Simulation summary

| compound | space group | functional | enthalpy of formation [eV atom⁻¹] |
|---|---|---|---|
| sulvanite-type copper niobium sulfide | - | r2SCAN+rVV10 | -0.7 |
| TaCu2RbTe4 | Ama2 | r2SCAN+rVV10 | -0.5 |